DFT results

Crystal  Symmetry  Functional  Result
Y₂CoC₄  Ibam  r2SCAN meta-GGA  distance between nearest carbon atoms 1.35 Å; d_NN(Co–C) 1.93 Å; d_NN(Y–C) 2.40 Å
V4Cr2Zn3C3  C2/c  r2SCAN meta-GGA  d_NN(V–C) 1.98 Å; d_NN(Cr–C) 2.02 Å; d_NN(V–Zn) 2.71 Å
K₄N₂Br₃  C2/c  r2SCAN+rVV10  distance between nearest nitrogen atoms 1.17 Å; d_NN(K–N) 2.77 Å; d_NN(K–Br) 3.15 Å
Ag₂AsHSe₄  P1  r2SCAN meta-GGA  d_NN(H–Se) 1.48 Å; d_NN(As–Se) 2.33 Å; d_NN(Ag–Se) 2.60 Å